DFT results

rSCAN predicts that ordered TiS0.5Se1.5 (P3m1, no. 156) has a density of states N(E) averaged over approximately EF ± 0.2 eV of 0.219 states/eV per atom.
rev-vdW-DF2 predicts that Ti3NbN4 (Pm-3m) has a density of states N(E) averaged over approximately EF ± 0.2 eV of 0.443 states/eV per atom.